According to r2SCAN, NaHf2N3 (space group P-3m1, #164) has a bulk modulus of 146 GPa.

At the LDA level, Zr48CrSi15 (space group P1, #1) shows a bulk modulus of 127 GPa.

According to r2SCAN+rVV10, SiAs4Se8 (space group F-43m, #216) has a bulk modulus of 41 GPa.

According to r2SCAN, Ta2MoRe (space group Fm-3m, #225) has a bulk modulus of 271 GPa.

At the PBEsol level, Nd2Zn15Ge2 (space group R-3m, #166) shows a bulk modulus of 90 GPa.

At the r2SCAN level, wurtz-stannite Ag2CdSiS4 shows a bulk modulus of 61 GPa.

According to r2SCAN, LaNiAsH (space group P4/nmm, #129) has a bulk modulus of 86 GPa.

At the r2SCAN level, Hf2Ti2N3 (space group R-3m, #166) shows a bulk modulus of 230 GPa.

At the r2SCAN+rVV10 level, AgTeSe (space group P2/c, #13) shows a bulk modulus of 36 GPa.

According to r2SCAN, NaCu3Sb2 (space group P-3m1, #164) has a bulk modulus of 48 GPa.

Experiment gives GeS2 (amorphous) a bulk modulus of 13.5 GPa. According to r2SCAN+rVV10, tetragonal GeS2 (space group I-42d, #122) has a bulk modulus of 27 GPa.

According to r2SCAN+rVV10, pyrite-type ZnSe2 (space group Pa-3, #205) has a bulk modulus of 70 GPa.